1. germanane (germanium monohydride) [P3̄m1], on the lattice of SiH: HSE06 calculated band gap 2.36 eV
2. ordered In₀.₂Al₀.₈Sb [I4̄], on the lattice of GaAl4Sb5: evGW0@r²SCAN calculated band gap 1.70 eV
3. ordered BaSe₀.₅Te₀.₅ [P4/mmm]: r²SCAN0 calculated band gap 3.38 eV
4. Mo1 Si1 V1 [P4/nmm]: HSE12 calculated band gap 0.00 eV